Calculated properties

triclinic C8H9FN6O (space group P-1); r2SCAN+rVV10; principal component of the electric field gradient at the oxygen site: -12.6 ×10²¹ V/m²; asymmetry parameter of the electric field gradient at O: 0.82; O NQCC (absolute value): 7.83 MHz; highest zero-field quadrupole resonance frequency of the O nuclei: 2.13 MHz; principal component of the electric field gradient at the fluorine site: 28.3 ×10²¹ V/m²; asymmetry parameter of the electric field gradient at F: 0.07
tetragonal Bi2AuCa (space group P4/nmm); r2SCAN+rVV10; density of states at the Fermi level with spin-orbit coupling: 0.39 per eV per atom
monoclinic SnIn2I8 (space group C2/m); r2SCAN+rVV10; I 5p PDOS per atom integrated over occupied states: 5.2; barycentre of the filled part of the I 5p band referenced to the valence band edge E_v: -1.85 eV
orthorhombic IrMo3Nb4 (space group Pmmm); DFT (r2SCAN); Bader partial charge averaged over Nb sites: 0.82 e; Bader partial charge averaged over Mo sites: -0.53 e; Bader partial charge averaged over Ir sites: -1.69 e
monoclinic Nb2BiO6 (space group C2/m); DFT (r2SCAN); principal component of the electric field gradient at the bismuth site: 18.7 ×10²¹ V/m²; asymmetry parameter of the electric field gradient at Bi: 0.42; Bi NQCC (absolute value): 190 MHz; highest zero-field quadrupole resonance frequency of the Bi nuclei: 31.3 MHz; principal component of the electric field gradient at the niobium site: 4.76 ×10²¹ V/m²; asymmetry parameter of the electric field gradient at Nb: 0.12
monoclinic C8H8Cl2CoN2S2 (space group C2/c); r2SCAN+rVV10; effective mass of holes at 7° to the bc-plane normal: 1.2 m0; valence-band hole effective mass at an angle of 7° to c: 12 m0; b-axis hole mass m_h,b: 19 m0
monoclinic Zn5Ag7 (space group C2/m); DFT (r2SCAN); volume-normalized absorption cross section of a small nanosphere in water (400–700 nm): 17 μm²/μm³; volume-normalized absorption cross section of a small nanosphere in water (700–1350 nm): 1.4 μm²/μm³
tetragonal MnV8 (space group I4/mmm); DFT (r2SCAN); Drude plasma frequency: 5.74 eV; √⟨v_F²⟩: 3.50 ×10⁵ m/s; ρ_0 × λ: 5.74 ×10⁻¹⁶ Ω m²; lowest Drude plasma frequency: 5.16 eV; largest principal plasma frequency: 6.75 eV; ρλ product along the best axis: 3.91 ×10⁻¹⁶ Ω m²
KPaCl6 (space group C2/m); r2SCAN+rVV10; Bader partial charge averaged over K sites: 0.90 e; Bader partial charge averaged over Pa sites: 2.67 e; Bader partial charge averaged over Cl sites: -0.59 e
tetragonal InTi2ScC (space group P4/mmm); DFT (r2SCAN); ρλ product along the least favorable axis: 32.9 ×10⁻¹⁶ Ω m²
LaMgPtAl (space group Cmc21); DFT (r2SCAN); Mg NQCC (absolute value): 5.66 MHz; highest zero-field quadrupole resonance frequency of the Mg nuclei: 1.68 MHz; principal component of the electric field gradient at the aluminum site: 1.35 ×10²¹ V/m²; asymmetry parameter of the electric field gradient at Al: 0.49; Al NQCC (absolute value): 4.78 MHz; highest zero-field quadrupole resonance frequency of the Al nuclei: 1.37 MHz
monoclinic PaSc2Cs2Te6 (space group C2/m); r2SCAN+rVV10; Bader volume averaged over Cs sites: 40.0 Å³; Bader volume averaged over Sc sites: 12.1 Å³; Bader volume averaged over Pa sites: 23.1 Å³; Bader volume averaged over Te sites: 47.5 Å³
tetragonal GaZn2AuSr (space group I4mm); DFT (r2SCAN) (remark: metallic, and in good metals electrons carry most of the heat); K/μ: 2.89; longitudinal sound velocity: 3.57 km s⁻¹; v_t: 1.74 km s⁻¹; mean sound speed: 1.95 km s⁻¹; Debye temperature (Θ_D): 212 K; minimal lattice thermal conductivity (k_min): 0.52 W/mK
hexagonal barium disilicide (space group P6/mmm); DFT (r2SCAN); ρλ product along the least favorable axis: 34.7 ×10⁻¹⁶ Ω m²
Ni6GaB2 (space group Immm); DFT (r2SCAN); N_3d(E_F) of Ni in states/(eV·Ni atom): 0.45; N_4s(E_F) of Ga in states/(eV·Ga atom): 0.036; N_4p(E_F) of Ga in states/(eV·Ga atom): 0.19; N_2p(E_F) of B in states/(eV·B atom): 0.20
monoclinic Cr3KS5 (space group C2/m); DFT (r2SCAN); elastic constant C11: 73.3 GPa; elastic constant C12: 24.4 GPa; elastic constant C13: 40.0 GPa; elastic constant C22: 145 GPa; elastic constant C23: 39.4 GPa; elastic constant C33: 118 GPa